With optB88-vdW, we obtain for IrCrTe in Cmcm a V/N of 20.8 Å3/atom. Calculations on MoNi2Si2 in I4/mmm with DFT (PBEsol) yield a V/N of 12.2 Å3/atom. Calculations on ordered Hg0.5Zn0.5Se0.5Te0.5 in P1 (P1 atomic arrangement with 58% mixed pairs) with Stillinger-Weber (force field) yield a V/N of 28.0 Å3/atom. With DFT (PBEsol), we obtain for In2CuAuNi2 in P-6m2 a V/N of 15.3 Å3/atom. With MACE-MPA-0+D3(BJ) (machine-learned potential), we obtain for SnSiO4 in P321 a V/N of 19.4 Å3/atom. Calculations on AgSbSe2 in R-3m with DFT (PBEsol) yield a V/N of 22.8 Å3/atom. Calculations on InCaSi in P6_3/mmc (under 2 GPa pressure) with DFT (r2SCAN) yield a V/N of 22.1 Å3/atom. Calculations on AgPd3Fe in Cmcm with hybrid DFT (HSE06) yield a V/N of 15.4 Å3/atom. With DFT (r2SCAN), we obtain for ordered RbAlSe1.5S0.5 in Pm a V/N of 34.4 Å3/atom. With GFN1-xTB (tight binding), we obtain for Ge8SiC7 in P3m1 (under 0.5 GPa pressure) a V/N of 14.1 Å3/atom. Calculations on CsCaSbCl6 in P312 (+0.5% biaxial strain in the (0001) plane) with DFT (LDA) (remark: doubtful: it relaxed to a cell whose proportions differ from the given one's by over 8%) yield a V/N of 31.4 Å3/atom. Calculations on Pt7Fe2 in Fmmm with DFT (r2SCAN) yield a V/N of 14.8 Å3/atom.